Calculated properties

* 1T'-MoTe₂: vdW-DF3-opt2 net spin moment 0.00 μB/atom